BaSrO4 (C2/m), at 12 GPa by TASK => computed minimum direct energy gap 4.088 eV
GeGaBiSe (P3m1, No. 156), cell parameters taken from GeGaSbSe by SCAN (remark: doubtful: the gap is so narrow that the bands may be crossed or inverted) => computed minimum direct energy gap 0.018 eV
PbZnSe2 (lead zinc selenide) (I-42d, No. 122) by HSE06 => computed minimum direct energy gap 1.884 eV
ordered W0.75Mo0.25O3 (Pmmm, No. 47), -0.8% biaxial strain parallel to (010) by r2SCAN => computed minimum direct energy gap 0.679 eV
zincblende BeTe, +1.6% biaxial strain parallel to (111) by PBEsol => computed minimum direct energy gap 3.396 eV [expt.: unstrained BeTe (F-43m): smallest direct gap = 4.2 eV]
CdPb3Se4 (cadmium lead selenide) (I-42m, No. 121) by WC => computed minimum direct energy gap 0.786 eV
C2H5O3Re (P21/c), at 3 GPa by HSE06+D3 => computed minimum direct energy gap 4.918 eV
ordered GaTe0.5S0.5 (R3m, No. 160), -3% uniaxial deformation along [1-100], cell otherwise fixed by HSE06+D3 => computed minimum direct energy gap 1.256 eV, energy relative to the unstrained structure 7.147 meV atom⁻¹, axial stress under uniaxial loading (tensile positive) -2.827 GPa
Na3CaYTe4 (sodium calcium yttrium telluride) (P-43m, No. 215) by PBE0@PBE => computed minimum direct energy gap 4.121 eV
Sc2BiSbO6 (R3, No. 146) by HSEsol => computed minimum direct energy gap 4.215 eV
Pb2ZnGe2O7 (P-42_1m, No. 113) by sX-LDA => computed minimum direct energy gap 3.284 eV
Cs2PdF3Br (Amm2) by HSE12s => computed minimum direct energy gap 3.781 eV